DFT results

formula; symmetry; system; method; remark; result
Ta2NbIr; P42/mmc; neutral Ta vacancy, 32-atom cell; HSE06 hybrid DFT; -; D(E) averaged from about 0.4 eV below to about 0.4 eV above EF 0.472 states/eV per atom
VWN2; P3m1; neutral W vacancy defect (Va(W)) (site 3 of 3), 48-atom cell; vdW-DF-C09; -; D(E) averaged from about 0.4 eV below to about 0.4 eV above EF 0.362 states/eV per atom
hcp Cu; -; In at a substitutional site (In(Cu)), under +1.5% of biaxial strain in the (0001) plane, 1 in 36; HSE06 hybrid DFT; doubtful; D(E) averaged from about 0.4 eV below to about 0.4 eV above EF 0.223 states/eV per atom
TiRh2Sn; I4/mmm; Mn-on-Ti substitution (Mn(Ti)), 1 in 8; DFT-LDA; -; "D(E) averaged from about 0.4 eV below to about 0.4 eV above EF 0.613 states/eV per atom; spin polarisation near the Fermi level 4.04 %; net spin magnetization integrated over the cell 4.374 μB; maximum site-projected spin moment 3.572 μB"